First-principles data

HSE06 ΔSCF on r2SCAN geometries gives a Ga atom (with a share of the trapped electrons; neighbours O at 1.85, 1.90 and 1.95 Å; nearest metal In at 2.68 Å; 1.79 Å from the defect) at an O vacancy (charge 0; the missing O was bonded to 1 In, 1 Ga and 2 Zn; nearest metals Ga at 1.8 Å, In at 2.3 Å, Zn at 2.5 Å, Zn at 2.5 Å and Zn at 3.2 Å) in InGaZnO4 in the amorphous phase (remark: not checked against measurements; a learned potential made the glass) a core-level Ga 2p binding-energy shift (relative to its element's mean in the defect-free film) of 0.09 eV.
PBEsol ΔSCF on r2SCAN geometries predicts that the H_i defect in β-gallium(III) oxide (space group C2/m, no. 12) (charge +1, atom: Ga with 4 O at 1.80 to 1.94 Å, 2.4 Å from the defect) (remark: such values missed their lab check, which had only other elements) has a core-level Ga 2p binding-energy shift (relative to the same site in the perfect crystal) of 0.68 eV and a core-level Ga 2p binding-energy shift (relative to the mean over Ga's sites in the perfect crystal) of 0.75 eV.